Crystal, System, Theory, Remark, Shortest bond length Si-Cl [Å], Longest bond length Si-Cl [Å], Bond length Si-O (to the surface) [Å], Height above the adsorbate-free surface's top heavy atom [Å]
α-cristobalite SiO2(101) surface with 4.9 OCH3 groups per nm², "Si atom (in Cl3Si; bonded to 3 Cl, and to O of the surface) of reacted SiCl4 (split into Cl3Si (on O) and CH3Cl (with CH3 from the slab, with no bond to the surface)), coverage = 0.61/nm2", r²SCAN+rVV10, other products may be lower, 2.02, 2.04, 1.59, 0.7